Computed values

At the r2SCAN+U level, Ac2 Co1 O6 Zn1 (Fm-3m, cubic) shows an E(VB) − E(VB−1) in the spin channel of the valence-band maximum of 0.00 eV.

According to r2SCAN, CmMnPO (P4/nmm) has an E(VB) − E(VB−1) in the spin channel of the valence-band maximum of 0.00 eV.

At the r2SCAN+rVV10 level, Ag2 Cl6 Os1 (R-3, rhombohedral) shows an E(VB) − E(VB−1) in the spin channel of the valence-band maximum of 0.32 eV.

At the r2SCAN+rVV10 level, C12H12N2O16Yb2 (P-1, triclinic) shows an E(VB) − E(VB−1) in the spin channel of the valence-band maximum of 0.02 eV.

According to r2SCAN, Ca2 O18 Ru7 (P-1, triclinic) has an E(VB) − E(VB−1) in the spin channel of the valence-band maximum of 0.02 eV.

At the r2SCAN+U+rVV10 level, Pb3MnBr6Cl2 (C2/m) shows an E(VB) − E(VB−1) in the spin channel of the valence-band maximum of 0.00 eV.

At the r2SCAN level, Am1 Lu1 O6 Ra2 (Fm-3m, cubic) shows an E(VB) − E(VB−1) in the spin channel of the valence-band maximum of 0.06 eV.

At the r2SCAN+rVV10 level, Cl6 Cs1 Hg1 Ru1 (P312, trigonal) shows an E(VB) − E(VB−1) in the spin channel of the valence-band maximum of 0.06 eV.

At the r2SCAN level, stannite-type Cu2FeGeSe4 shows an E(VB) − E(VB−1) in the spin channel of the valence-band maximum of 0.01 eV.

At the r2SCAN+U level, Cd1 Ni1 O8 S2 (P-3m1, trigonal) shows an E(VB) − E(VB−1) in the spin channel of the valence-band maximum of 0.05 eV.

At the r2SCAN level, Cu2 H1 O5 V1 (P2_12_12_1, orthorhombic) shows an E(VB) − E(VB−1) in the spin channel of the valence-band maximum of 0.00 eV.

At the r2SCAN level, F7 Rh1 Zn1 (Imma, orthorhombic) shows an E(VB) − E(VB−1) in the spin channel of the valence-band maximum of 0.00 eV.